Formula	Method	Remark	Hole barrier [eV]
BaMg on top of amorphous SiO$_2$	r²SCAN with HSE06 band edges	a learned potential made the glass; doubtful	6.48